First-principles data

Within rev-vdW-DF2, Al-terminated γ-TiAl(110) with one Ti atom replaced by Zr at a depth of 4.2 Å (Miller indices refer to the four-atom cell) (remark: this method missed its lab check on pure metals) is found to have a substitution energy of Zr for Ti relative to bulk Zr and bulk Ti of 0.09 eV.